{"compound": "barium calcium fluoride Ba2CaF6", "space_group": "Immm", "method": "r2SCAN+rVV10", "remark": "doubtful", "hole mass (harmonic mean over directions) [m_e]": 4.404}
{"compound": "cadmium titanium oxide Cd2TiO4", "space_group": "C2/m", "method": "r2SCAN meta-GGA", "remark": "doubtful: two programs disagree under PBEsol", "hole mass (harmonic mean over directions) [m_e]": 2.526}
{"compound": "Rb2NaZrOF5", "space_group": "I4mm", "method": "optPBE-vdW", "remark": "doubtful", "hole mass (harmonic mean over directions) [m_e]": 4.025}
{"compound": "Sr4Zr3PbO12", "space_group": "P-1", "method": "mBEEF", "remark": "doubtful", "hole mass (harmonic mean over directions) [m_e]": 1.197}
{"compound": "calcium lanthanum silver selenide CaLaAgSe3", "space_group": "P2_1/m", "method": "rSCAN", "hole mass (harmonic mean over directions) [m_e]": 0.694}
{"compound": "cesium silver bromide Cs2AgBr", "space_group": "P4/mmm", "method": "r2SCAN meta-GGA", "hole mass (harmonic mean over directions) [m_e]": 0.377}
{"compound": "Zr2N2O", "space_group": "I4/mmm", "method": "MS1", "remark": "doubtful", "hole mass (harmonic mean over directions) [m_e]": 0.749}
{"compound": "HfTi2SiC4", "space_group": "P3m1", "method": "r2SCAN meta-GGA", "hole mass (harmonic mean over directions) [m_e]": 1.177}
{"compound": "Hg2SbPO4I2", "space_group": "Pm", "method": "rVV10", "hole mass (harmonic mean over directions) [m_e]": 3.053, "highest zone-centre vibration of the computed cell [cm⁻¹]": 756.1}
{"compound": "AuAs3O8", "space_group": "C2/m", "method": "r2SCAN meta-GGA", "remark": "doubtful", "hole mass (harmonic mean over directions) [m_e]": 4.135}
{"compound": "NaLiAl2Se4", "space_group": "I-4", "method": "TASK", "remark": "doubtful", "hole mass (harmonic mean over directions) [m_e]": 0.801}
{"compound": "LaPtSb", "space_group": "F-43m", "method": "r2SCAN meta-GGA", "hole mass (harmonic mean over directions) [m_e]": 0.069, "shear modulus (Hill average) [GPa]": 27.69, "Young's modulus (Hill average) [GPa]": 75.56, "elastic constant C11 [GPa]": 162.1, "elastic constant C12 [GPa]": 58.19}
{"compound": "Cs2PdPt2Se4", "space_group": "Fmmm", "method": "MS2", "hole mass (harmonic mean over directions) [m_e]": 1.084}
{"compound": "ordered Rb0.5Cs0.5ZnP", "space_group": "P-3m1", "method": "TASK", "hole mass (harmonic mean over directions) [m_e]": 0.268}
{"compound": "francium sodium iodide Fr2Na3I5", "space_group": "C2/m", "method": "r2SCAN meta-GGA", "remark": "doubtful", "hole mass (harmonic mean over directions) [m_e]": 1.142}
{"compound": "calcium zinc arsenide CaZn2As2", "space_group": "P-3m1", "system": "(0001)-plane biaxial strain: -3%, cell clamped out of plane", "method": "r2SCAN meta-GGA", "hole mass (harmonic mean over directions) [m_e]": 0.189}